- K2NiF4-type O4Sr2V, cerium-on-strontium substitution, 1 in 10: HSE total magnetic moment per cell 7 μB, largest atomic spin magnetic moment 1.298 μB